With DFT-PBE, we obtain for Ir1 O8 Ru3 (Cmmm) a mean density of states in a window of roughly ±0.4 eV centred on E$_{F}$ of 0.581 states/eV per atom.

With WC, we obtain for NbSe2 (Pa-3) (at 3 GPa) a mean density of states in a window of roughly ±0.4 eV centred on E$_{F}$ of 1.034 states/eV per atom.

Calculations on IrMn (P4/mmm) with DFT-PBE yield a mean density of states in a window of roughly ±0.4 eV centred on E$_{F}$ of 0.980 states/eV per atom and a maximum site-projected spin moment of 2.133 μB.

With PBE+D3(BJ), we obtain for As1 Au1 Cl1 Sb1 (P3m1) (at a pressure of 4 GPa) a mean density of states in a window of roughly ±0.4 eV centred on E$_{F}$ of 0.413 states/eV per atom.

With DFT-PBE, we obtain for Ag1 As2 Cu1 S2 (Pmn2$_{1}$) (ε$_{biax}$ = -3% in the (010) plane, all other strains zero) a mean density of states in a window of roughly ±0.4 eV centred on E$_{F}$ of 0.084 states/eV per atom, a total energy per atom referenced to zero strain of 16.81 meV atom⁻¹ and an average of the two in-plane principal stresses (tension taken as positive) of -4.264 GPa.

With DFT-PBEsol, we obtain for As2 Zr1 (Pnma) (in the ZrP$_{2}$ lattice) a mean density of states in a window of roughly ±0.4 eV centred on E$_{F}$ of 0.201 states/eV per atom.

Calculations on Co1 Ti1 (P4/mmm) (at a pressure of 9 GPa) with DFT-PBE yield a mean density of states in a window of roughly ±0.4 eV centred on E$_{F}$ of 1.010 states/eV per atom, a degree of spin polarisation around E$_{F}$ of 18.01 % and a maximum site-projected spin moment of 0.715 μB.

With DFT-PBE, we obtain for N7 Nb4 Ta3 (C2/m) (at a pressure of 6 GPa) a mean density of states in a window of roughly ±0.4 eV centred on E$_{F}$ of 0.379 states/eV per atom.

With DFT-PBEsol, we obtain for TiTaC (Imma) (+2.25% biaxial strain in the (001) plane, other dimensions held) a mean density of states in a window of roughly ±0.4 eV centred on E$_{F}$ of 0.675 states/eV per atom, a total energy per atom referenced to zero strain of 16.27 meV atom⁻¹ and an average of the two in-plane principal stresses (tension taken as positive) of 8.231 GPa.

Calculations on Mo1 Re1 S8 Sn2 (Pmm2) (uniaxial [001] strain of +0.5%) with DFT (LDA) yield a mean density of states in a window of roughly ±0.4 eV centred on E$_{F}$ of 0.356 states/eV per atom.

With DFT (LDA), we obtain for Cl2 Fe1 (C2/m) (+3% isotropic strain within the (001) plane) (remark: not the ground state; doubtful) a mean density of states in a window of roughly ±0.4 eV centred on E$_{F}$ of 1.137 states/eV per atom.

With DFT-r2SCAN, we obtain for W5Ge4Si6 (Cm) a mean density of states in a window of roughly ±0.4 eV centred on E$_{F}$ of 0.138 states/eV per atom.